tetragonal Mn2CrAl intermetallic (P4/mmm, no. 123)
functional: r2SCAN
d ln M/d ln V: 0.98
bulk modulus: 72.6 GPa

tetragonal CoPdGa2 intermetallic (P4/mmm, no. 123)
functional: r2SCAN
d ln M/d ln V: 1.41
bulk modulus: 167 GPa

WMn4Ir (F-43m)
functional: r2SCAN
d ln M/d ln V: 2.30
bulk modulus: 192 GPa

Sc2ZrIn3 (P4/mmm)
functional: r2SCAN
d ln M/d ln V: 0.74
bulk modulus: 81.2 GPa

full-Heusler Co2CrGa
functional: r2SCAN
d ln M/d ln V: 0.61
bulk modulus: 215 GPa

tetragonal FeAgSn4 intermetallic (I4/mcm, no. 140)
functional: r2SCAN
d ln M/d ln V: 1.44
bulk modulus: 62.8 GPa

CoNi6Sb (P4/mmm)
functional: r2SCAN
d ln M/d ln V: 0.79
bulk modulus: 195 GPa

Cu3O4 (Ibam)
functional: r2SCAN
d ln M/d ln V: -0.24
bulk modulus: 64.1 GPa

tetragonal VCu2Zn3 intermetallic (P4/mmm, no. 123)
functional: r2SCAN
d ln M/d ln V: 1.74
bulk modulus: 128 GPa

tetragonal TiVGa2 intermetallic (P4/mmm, no. 123)
functional: r2SCAN
d ln M/d ln V: 2.99
bulk modulus: 122 GPa

CuCr5S8 (F-43m)
functional: r2SCAN
d ln M/d ln V: 0.44
bulk modulus: 95.5 GPa

cubic HfFe4Cu intermetallic (F-43m, no. 216)
functional: r2SCAN
d ln M/d ln V: 0.87
bulk modulus: 150 GPa